Simulation summary

Task: estimate the r²SCAN+rVV10//rev-vdW-DF2 result for the loss of one N atom from adsorbed CH$_{2}$N to the Co(0001) surface, leaving CH$_{2}$* and N* (remark: the same calculation in rev-vdW-DF2 missed its lab check).
Answer: activation barrier from the adsorbed reactant 1.55 eV